Formula  Case  Functional  Remark  Elastic constant C44 [GPa]  Elastic constant C55 [GPa]  Elastic constant C66 [GPa]
vacancy-compensated Ca-doped Pca2₁ Hf₀.₅Zr₀.₅O₂, Ca on 3.12% of cation sites and vacancies on 1.56% of O sites  zero external stress, one Zr₁₆Hf₁₅CaO₆₃ SQS supercell, one domain, index 1 for the long axis and 3 for the polar axis, pointing along P relative to fluorite  HSE06 hybrid DFT  not checked against measurements  89  79  116
vacancy-compensated Al-doped Pca2₁ Hf₀.₅Zr₀.₅O₂, Al on 12.5% of cation sites and vacancies on 3.12% of O sites  zero external stress, one Hf₁₄Zr₁₄Al₄O₆₂ SQS supercell, one domain, index 1 for the long axis and 3 for the polar axis, pointing along P relative to fluorite  DFT (PBEsol)  not checked against measurements; a more distorted form of the stress-free polar phase is lower; linear only in small strains  69  28  63